[a search for surface states (r2SCAN)] Ag2HgSnSeS3 [P1] (remark: a learned potential puts a cut that couldn't be used 0.12 J/m² lower; a narrow gap among heavy atoms, without spin-orbit coupling): calculated semilocal surface band gap = 0.31 eV
[a search for surface states (r2SCAN)] Ca3Ga4O9 [Cmm2] (remark: may differ on a face or cut of like energy; a learned potential puts a cut that couldn't be used 0.14 J/m² lower): calculated semilocal surface band gap = 2.47 eV
[a search for surface states (r2SCAN)] CuAlSiSe4 [I-4]: calculated semilocal surface band gap = 1.68 eV
[a search for surface states (r2SCAN)] SrCd2P2 [P-3m1] (remark: may differ on a face or cut of like energy): calculated semilocal surface band gap = 1.22 eV
[a search for surface states (r2SCAN)] Ag3PS4 [Pmn21] (remark: may differ on a face or cut of like energy): calculated semilocal surface band gap = 1.47 eV
[a search for surface states (r2SCAN)] double perovskite Sr2ZnUO6 (remark: may differ on a face or cut of like energy): calculated semilocal surface band gap = 1.61 eV
[a search for surface states (r2SCAN+rVV10)] HgCd2Te3 [Cc] (remark: may differ on a face or cut of like energy): calculated semilocal surface band gap = 0.61 eV
[a search for surface states (r2SCAN)] sulvanite-type Cu3TaSe4: calculated semilocal surface band gap = 1.58 eV
[a search for surface states (r2SCAN)] kesterite Ag2ZnGeS4 (remark: may differ on a face or cut of like energy; a learned potential puts a cut that couldn't be used 0.11 J/m² lower): calculated semilocal surface band gap = 1.09 eV
[a search for surface states (r2SCAN)] LiNbO3-type ZnSnO3 [R3c]: calculated semilocal surface band gap = 1.46 eV
[a search for surface states (r2SCAN+rVV10)] HgZn3S4 [P-43m]: calculated semilocal surface band gap = 1.63 eV
[a search for surface states (r2SCAN)] BaZr2O5 [Pnma] (remark: may differ on a face or cut of like energy): calculated semilocal surface band gap = 4.28 eV
[a search for surface states (r2SCAN)] AgCuHgSiSe4 [I-4] (remark: a narrow gap among heavy atoms, without spin-orbit coupling): calculated semilocal surface band gap = 0.18 eV
[a search for surface states (r2SCAN)] Ruddlesden–Popper Ba3Sn2O7: calculated semilocal surface band gap = 2.59 eV
[a search for surface states (r2SCAN+rVV10)] InGaSe3 [P61] (remark: may differ on a face or cut of like energy): calculated semilocal surface band gap = 1.69 eV